c-BN, C-C pair (C<sub>B</sub>–C<sub>B</sub>), charge 0, atom: N with 3 B at 1.48 to 1.49 Å, 2.3 Å from the defect / r²SCAN / ground-state Bader charge of N -2.17 e / N Bader charge variation ΔQ with respect to the perfect lattice 0.02 e